Simulation summary

perturbation theory (r²SCAN) predicts that In₂P₄Sr₃ (Pnnm, orthorhombic) (temperature: 600, bands: hse06, carriers: electrons, doping: 19) has an electronic relative permittivity ε_el provided to AMSET of 8.5.

perturbation theory (r²SCAN) predicts that O₈SnW₂ (P2/c, monoclinic) has an electronic relative permittivity ε_el provided to AMSET of 4.3.

perturbation theory (r²SCAN) gives AsInSZn (R3m, rhombohedral) an electronic relative permittivity ε_el provided to AMSET of 8.4.

perturbation theory (r²SCAN) predicts that AgZn2InS4 (I-4) (temperature: 600, bands: hse06, carriers: electrons, doping: 19) has an electronic relative permittivity ε_el provided to AMSET of 6.0.

perturbation theory (r²SCAN) predicts that AlCu₂GaS₄ (I4̄, tetragonal) has an electronic relative permittivity ε_el provided to AMSET of 6.6.

perturbation theory (r²SCAN) predicts that Mg₄NaP₃ (R3̄m, rhombohedral) has an electronic relative permittivity ε_el provided to AMSET of 6.5.

perturbation theory (r²SCAN) predicts that AlCdNO (Pmc2₁, orthorhombic) has an electronic relative permittivity ε_el provided to AMSET of 4.7.

perturbation theory (r²SCAN) predicts that HO₈Se₂TlU (P2₁/c, monoclinic) has an electronic relative permittivity ε_el provided to AMSET of 3.5.

perturbation theory (r²SCAN) gives RbLaS4 (P4/nbm) an electronic relative permittivity ε_el provided to AMSET of 5.0.

perturbation theory (r²SCAN+U) gives Ba3SrMo4O16 (P1) an electronic relative permittivity ε_el provided to AMSET of 3.4.

perturbation theory (r²SCAN) gives MgSeTeZn (P3m1, trigonal) (temperature: 900, bands: hse06, carriers: electrons, doping: 19) an electronic relative permittivity ε_el provided to AMSET of 5.8.

perturbation theory (r²SCAN) predicts that tetradymite (Bi₂STe₂) (R3̄m, rhombohedral) has an electronic relative permittivity ε_el provided to AMSET of 17.7.